First-principles data

MnLiNaO2 [P-4m2, No. 115], element: Mn by PBEsol+U+V => average U value from linear response theory 6.31 eV, average metal–ligand intersite Hubbard V from linear response 1.02 eV, d character of the VBM (PBEsol+U+V) 31 %
FeOsO4 [I41md], element: Fe by PBEsol+U+V => average U value from linear response theory 6.58 eV, average metal–ligand intersite Hubbard V from linear response 1.26 eV, d character of the VBM (PBEsol+U+V) 29 %
PdCoTl2Cl6 [P4/mmm, No. 123], element: Pd by PBEsol+U+V => average U value from linear response theory 6.02 eV, average metal–ligand intersite Hubbard V from linear response 0.68 eV, d character of the VBM (PBEsol+U+V) 19 %
K2NiF5 [P4/mmm], element: Ni by PBEsol+U+V => average U value from linear response theory 7.45 eV, average metal–ligand intersite Hubbard V from linear response 1.18 eV, d character of the VBM (PBEsol+U+V) 12 %
CrAs2O7 [P1, No. 1], element: Cr by PBEsol+U+V => average U value from linear response theory 7.54 eV, average metal–ligand intersite Hubbard V from linear response 1.45 eV, d character of the VBM (PBEsol+U+V) 3 %
MoMnBr4 [P-42c, No. 112], element: Mo by PBEsol+U+V => average U value from linear response theory 3.75 eV, average metal–ligand intersite Hubbard V from linear response 0.06 eV, d character of the VBM (PBEsol+U+V) 26 %
CuTlF3 [I4/mcm, No. 140], element: Cu by PBEsol+U+V => average U value from linear response theory 8.64 eV, average metal–ligand intersite Hubbard V from linear response 0.78 eV, d character of the VBM (PBEsol+U+V) 1 %
BaFeO2 [P4/mmm], element: Fe by PBEsol+U+V => average U value from linear response theory 7.04 eV, average metal–ligand intersite Hubbard V from linear response 1.17 eV, d character of the VBM (PBEsol+U+V) 15 %
alpha-Fe2O3 [R-3c, No. 167], element: Fe by PBEsol+U+V => average U value from linear response theory 6.23 eV, average metal–ligand intersite Hubbard V from linear response 1.09 eV, d character of the VBM (PBEsol+U+V) 17 %
FeCoRb2O4 [Pc, No. 7], element: Co by PBEsol+U+V => average U value from linear response theory 7.21 eV, average metal–ligand intersite Hubbard V from linear response 1.71 eV, d character of the VBM (PBEsol+U+V) 20 %
CsCoO2 [Pna21], element: Co by PBEsol+U+V => average U value from linear response theory 7.33 eV, average metal–ligand intersite Hubbard V from linear response 1.77 eV, d character of the VBM (PBEsol+U+V) 17 %
V2Al3Li5O10 [C2/m, No. 12], element: V by PBEsol+U+V => average U value from linear response theory 5.71 eV, average metal–ligand intersite Hubbard V from linear response 0.95 eV, d character of the VBM (PBEsol+U+V) 48 %
VCoSiO5 [Cc, No. 9], element: V by PBEsol+U+V => average U value from linear response theory 6.43 eV, average metal–ligand intersite Hubbard V from linear response 1.23 eV, d character of the VBM (PBEsol+U+V) 16 %
MnBeCl4 [I-4, No. 82], element: Mn by PBEsol+U+V => average U value from linear response theory 4.98 eV, average metal–ligand intersite Hubbard V from linear response 0.12 eV, d character of the VBM (PBEsol+U+V) 8 %
Rb3Mn2Pd2F12 [Cm], element: Pd by PBEsol+U+V => average U value from linear response theory 6.18 eV, average metal–ligand intersite Hubbard V from linear response 1.42 eV, d character of the VBM (PBEsol+U+V) 40 %
tetragonal CrKF3, element: Cr by PBEsol+U+V => average U value from linear response theory 6.77 eV, average metal–ligand intersite Hubbard V from linear response 1.39 eV, d character of the VBM (PBEsol+U+V) 70 %